## monoclinic ZrO2 (P21/c), Li on Zr's site, charge -3, atom: Zr with 7 O at 1.95 to 2.34 Å, 3.7 Å from the defect
r²SCAN results
net Bader charge on Zr in the ground state: 2.62 e
Zr Bader charge variation ΔQ with respect to the perfect lattice: -0.04 e